First-principles data

- clean m-HfO2(001), surface Hf atom (bonded to 6 O, and to Cl of the adsorbate; 1.1 Å below the adsorbate-free surface's top heavy atom) beside reacted SiMe3Cl (split into C3H9Si (on O) and Cl (on Hf)), θ = 0.95 nm⁻²: HSE06 ΔSCF on r2SCAN+rVV10 geometries (remark: its lab check passed, but had no case like this; the surface is metastable, as it has a lower form; other products may be lower; less sure for a transition metal in a compound) core-level Hf 4f7/2 binding-energy shift (relative to the substrate's own line) -0.12 eV